- Ru(CO)4 on Al-terminated RuAl(100): r2SCAN+rVV10//rev-vdW-DF2 (remark: the same calculation in rev-vdW-DF2 missed its lab check) surface binding energy of the adsorbate, E_b (negative if bound) -3.14 eV, ΔE_form (ref. Ru(s), CH4(g), H2O(g), H2(g)) 7.09 eV
- HCl adsorbed on bare 4H-SiC(11-20), non-dissociative adsorption, θ = 0.93 nm⁻²: ωB97M-V//r2SCAN+rVV10 (remark: the same calculation in r2SCAN+rVV10 missed its lab check; at best metastable, as a reacted form is lower in r2SCAN+rVV10) adsorption energy, negative when adsorption is favourable -0.53 eV
- hydroxylated monoclinic HfO2(-111) (2.3 terminal OH and 2.3 bridging OH per nm²) with adsorbed SiCl2, non-dissociative adsorption, θ = 0.76 nm⁻²: HSE06-D3//r2SCAN+rVV10 (remark: not checked against measurements; at best metastable, as a reacted form is lower in r2SCAN+rVV10) adsorption energy, negative when adsorption is favourable -1.88 eV
- surface-bound SiF3N(CH3)2 on PtSi (011) in the b < a < c axis setting, Si-terminated: rev-vdW-DF2 (remark: this method missed its lab check) surface binding energy of the adsorbate, E_b (negative if bound) -0.82 eV, formation energy, gas references CH4, NH3, SiH4, HF and H2 -3.39 eV